We ran r²SCAN on monoclinic GeSi2C3 (Cm) (under biaxial strain of +2% in the (001) plane) and found that its calculated Eg^dir is 1.941 eV.